Calculated properties

Compound; Symmetry; Case; Theory; Remark; Result
alpha-cristobalite SiO₂ (101) surface, single silanol coverage 4.9 /nm²; -; "reaction O-SiCl3* + NH3 → O-SiCl2(NH2)* + HCl (co-reactant's ligand exchange; following O-H* + SiCl4 → O-SiCl3* + HCl; the grafted Si is bonded to one O of the surface), 1.63 nm² surface cell"; transition-state theory on ωB97M-V//r²SCAN+rVV10 with a CCSD(T) cluster correction; "r2SCAN+rVV10 missed its lab check on barriers; the products lie above the transition state"; "base-10 logarithm of the per-site rate (s⁻¹, per free site) of barrier crossing from the gas at 1 Torr and 100 °C 3.2; base-10 logarithm of the per-site rate (s⁻¹, per free site) of barrier crossing from the gas at 1 Torr and 200 °C 3.1; base-10 logarithm of the per-site rate (s⁻¹, per free site) of barrier crossing from the gas at 1 Torr and 300 °C 3.1; base-10 logarithm of the per-site rate (s⁻¹, per free site) of barrier crossing from the gas at 1 Torr and 400 °C 3.2; log10[k(100 °C)/s⁻¹], starting from the adsorbed state 5.6; log10[k(200 °C)/s⁻¹], starting from the adsorbed state 7.2"
gaseous OPh; -; name: phenoxyl radical; CCSD(T)//ωB97X-D3(BJ); not checked against measurements; "first vertical ionization energy 8.60 eV; EA (vertical) 2.16 eV; anion vertical detachment energy 2.31 eV"
wurtzite AlN with 33.3% Lu on the cation sublattice; -; (0001)-oriented film at +2% epitaxial strain, biaxial, one Al₃₂Lu₁₆N₄₈ special quasirandom structure, uniform switching through the hexagonal layered (h-BN-type) phase; r²SCAN+rVV10; not checked against measurements; "polarization switching barrier 202.7 meV per formula unit; reaction energy of polarization switching, E_final − E_initial, without dopant rearrangement 1.5 meV per formula unit; spontaneous polarization P_s (half the switched charge along c) 96.6 μC/cm2"
alpha-Al₂O₃; R3̄c, #167; H-C pair (Hᵢ–C_Al), charge 0, C3 symmetry, local vibrational mode: the 3rd highest of 4; HSE06 at r²SCAN's lattice; its lab check passed, but had no case like this; ν_harm 1045 cm-1